Computed values

Compound, Symmetry, Case, Theory, Remark, Result
hexagonal BaAl2O4, P63, interstitial Al, r2SCAN with HSE06 band edges, further charges may be stable, number of unpaired spins in charge state +3 0.00; number of unpaired spins in charge state +1 0.00; number of unpaired spins in charge state 0 1
antimony(III) telluride, C2/m, "missing Sb atom (V_{Sb}), 4i site at (0.02, 0, 0.29), under the growth conditions most favorable for the defect", r2SCAN+rVV10 with HSE06 band edges, -, "defect formation energy ΔHD,q (q = +1, EF = EV) 0.33 eV; defect formation energy ΔHD,q (q = 0, EF = EV) 0.69 eV; defect formation energy ΔHD,q (q = -1, EF = EV) 0.70 eV; defect formation energy ΔHD,q (q = -3, EF = EV) 1.12 eV"